Computed values

compound  symmetry  functional  result
monoclinic double perovskite strontium yttrium niobate  -  r2SCAN shifted to the HSE06 gap  onset of direct absorption at 1 per μm 5.09 eV; calculated onset above band gap 0.20 eV; onset of direct absorption at 10 per μm 5.26 eV; direct absorption at 589 nm 0.00 per μm; efficiency of an ideal solar cell 0.5 μm thick by direct absorption 0.0 %
Al2Au3NiHf2  P3m1, trigonal  DFT-r2SCAN  interband ε2 (0.5 eV) 40; interband ε2 (0.75 eV) 20; interband ε2 (1 eV) 23; interband ε2 (1.25 eV) 20; interband ε2 (1.5 eV) 21; interband ε2 (2 eV) 16
HgPb2O2Cl2  C2/m, monoclinic  r2SCAN+rVV10 shifted to the HSE06 gap  onset of direct absorption at 1 per μm 3.52 eV; calculated onset above band gap 0.33 eV; onset of direct absorption at 10 per μm 4.10 eV; direct absorption at 589 nm 0.00 per μm; efficiency of an ideal solar cell 0.5 μm thick by direct absorption 1.3 %
WSiO5  C2/c  DFT-HSE06  calculated band gap 3.86 eV
ReNiSrO6  C2, monoclinic  r2SCAN+U  formation energy -1.98 eV/atom
Rb2LiCrCl6  P-3m1  r2SCAN+U+rVV10  nearest neighbours (Cr–Cl) 2.36 Å; nearest neighbours (Li–Cl) 2.49 Å; nearest neighbours (Rb–Cl) 3.45 Å
ScBa2AsO6  Fm-3m, cubic  DFT-HSE06  calculated least direct gap 4.69 eV; calculated band gap with spin-orbit coupling 4.63 eV
Ni4As3SeS4  R3  DFT-r2SCAN  resistivity times mean free path along worst axis 46.1 ×10⁻¹⁶ Ω m²; spin polarisation of current -4 %
V2CrRbO7  P2/c, monoclinic  r2SCAN+U  field gradient Vzz (Rb) 3.78 ×10²¹ V/m²; field gradient's asymmetry (Rb) 0.74; quadrupole coupling size (Rb) 12.2 MHz; highest NQR line (Rb) 6.63 MHz; field gradient Vzz (Cr) -2.86 ×10²¹ V/m²; field gradient's asymmetry (Cr) 0.94
Al3Au4Zr  R-3m, rhombohedral  DFT-r2SCAN  elastic constant (C11) 225 GPa; elastic constant (C12) 121 GPa; elastic constant (C13) 111 GPa; elastic constant (C33) 145 GPa; elastic constant (C44) 21.4 GPa; elastic constant (C14) -25.9 GPa
C12H16N6NiO2S2  P-1  r2SCAN+rVV10  nearest neighbours (O–H) 0.98 Å; nearest neighbours (C–H) 1.08 Å; nearest neighbours (C–N) 1.17 Å; nearest neighbours (C–S) 1.63 Å; nearest neighbours (Ni–N) 2.01 Å
PtPd4Sr2Ge3  P-4m2, tetragonal  DFT-r2SCAN  interband ε2 (3 eV) 6.2; interband ε2 (5 eV) 5.7
PdIrSb  P4/nmm, tetragonal  DFT-r2SCAN  volume 17.9 Å³/atom
Sr2YPtO6  Fm-3m  DFT-r2SCAN  permittivity at 633 nm (ε1) 3.7; permittivity at 633 nm (ε2) 1.3
Mn3Rb6Br14  P3, trigonal  r2SCAN+U+rVV10  states at the Fermi level 0.27 per eV per atom
GaZn3Ag4Sr2  P-4m2, tetragonal  DFT-r2SCAN  absorption of a small sphere in water (400 to 700 nm) 21 μm²/μm³; absorption of a small sphere in water (700 to 1350 nm) 3.0 μm²/μm³